Computed values

27R-SiC in R3m, rhombohedral | r2SCAN | electron mass (in the ab plane) 0.34 m_e | electron mass (along c) 1.1 m_e; vs experiment: SiC (4H, P63mc): electron mass = 0.33 m_e (along c, M-L direction); SiC (6H, P63mc): electron mass = 0.42 m_e (in the basal plane, geometric mean of the M-Gamma and M-K masses)
CdAg2Na2Cl6 in C2/m, monoclinic | r2SCAN | electron mass (at 6° from [101]) 0.39 m_e | electron mass (along b) 0.41 m_e | electron mass (at 4° from [10−1]) 0.44 m_e
ZrEr2S5 in Pnma, orthorhombic | r2SCAN | electron mass (along b) 0.51 m_e | electron mass (along c) 1.1 m_e | electron mass (along a) 1.8 m_e
C18H16Cl2N2O10 in P-1, triclinic | r2SCAN+rVV10 | electron mass (at 12° from a) 3.3 m_e | electron mass (at 16° from [110]) 6.2 m_e | electron mass (at 5° from the normal to the ab plane) 48 m_e
C9H4Cl3IO in P-1, triclinic | r2SCAN+rVV10 | electron mass (at 8° from [111]) 1.7 m_e | electron mass (at 5° from a) 3.6 m_e | electron mass (at 15° from [01−1]) 24 m_e
CoPO4 in Pca21, orthorhombic | r2SCAN+U | electron mass (along a) 7.7 m_e | electron mass (along b) 9.5 m_e
C8H7N3O3 in Cc, monoclinic | r2SCAN+rVV10 | electron mass (at 21° from the normal to the ab plane) 7.3 m_e | electron mass (at 11° from [10−1]) 12 m_e
AgCuTiS3 in P21/m | r2SCAN | electron mass (along b) 0.72 m_e | electron mass (at 12° from c) 2.7 m_e | electron mass (at 12° from the normal to the bc plane) 26 m_e
RbSrNbS4 in P21/m | r2SCAN+rVV10 | electron mass (along b) 0.72 m_e | electron mass (at 6° from [10−1]) 1.8 m_e | electron mass (at 21° from [101]) 3.5 m_e
ZnBaPF in P4/nmm, tetragonal | r2SCAN | electron mass (in the ab plane) 0.18 m_e | electron mass (along c) 2.5 m_e
C14H8CuN6O2 in P-1 | r2SCAN+rVV10 | electron mass (at 19° from a) 3.5 m_e | electron mass (at 9° from [111]) 10 m_e | electron mass (at 16° from [11−1]) 11 m_e
CeMnP2O8 in P-3m1, trigonal | r2SCAN+U | electron mass (in the ab plane) 27 m_e
YAlSe3 in Cm | r2SCAN+rVV10 | electron mass (along b) 0.30 m_e | electron mass (at 6° from the normal to the ab plane) 0.59 m_e | electron mass (at 6° from a) 4.3 m_e
Pd2CuF6 in C2/c, monoclinic | r2SCAN+rVV10 | electron mass (at 2° from the normal to the ab plane) 9.9 m_e | electron mass (along b) 25 m_e | electron mass (at 2° from a) 33 m_e
MoNaH2F8 in Cccm, orthorhombic | r2SCAN+U | electron mass (along a) 42 m_e
TmYO2CN2 in P3m1, trigonal | r2SCAN | electron mass (in the ab plane) 0.61 m_e | electron mass (along c) 1.4 m_e
CaAl2Si2O7(OH)2·H2O in Pnma | r2SCAN | electron mass (along c) 0.46 m_e | electron mass (along a) 0.47 m_e | electron mass (along b) 0.47 m_e
Np2LiRb3S6 in C2/m, monoclinic | r2SCAN+rVV10 | electron mass (along b) 4.8 m_e | electron mass (along a) 14 m_e
InMnCl6 in C2, monoclinic | r2SCAN+U+rVV10 | electron mass (at 19° from the normal to the bc plane) 2.1 m_e | electron mass (along b) 3.4 m_e | electron mass (at 19° from c) 3.7 m_e
LiWMoO3(PO4)2 in Cm | r2SCAN+U | electron mass (along b) 3.0 m_e | electron mass (at 4° from [101]) 12 m_e | electron mass (along [10−1]) 18 m_e
Bi2AuF12 in P-1 | r2SCAN+rVV10 | electron mass (at 19° from [11−1]) 0.82 m_e | electron mass (at 15° from [1−1−1]) 1.0 m_e | electron mass (at 26° from the normal to the bc plane) 1.2 m_e
Ca6Te5Se in C2/m | r2SCAN+rVV10 | electron mass (along b) 0.38 m_e | electron mass (across that direction) 0.37 m_e
alpha-ZrI2 in P21/m | r2SCAN+rVV10 | electron mass (along b) 0.44 m_e | electron mass (along a) 2.0 m_e
MgCaBaP2 in Cmc21, orthorhombic | r2SCAN+rVV10 | electron mass (along a) 0.19 m_e | electron mass (along c) 0.73 m_e | electron mass (along b) 0.97 m_e